DFT results

| Formula | Space group | Functional | Modulus of the Pa atomic spin moment with SO coupling [Bohr magnetons] | net spin magnetic moment including spin–orbit interaction [μB per formula unit] |
|---|---|---|---|---|
| PaRb₂Sc₂Se₆ | C2/m, monoclinic | r2SCAN+rVV10 | 0.86 | 0.93 |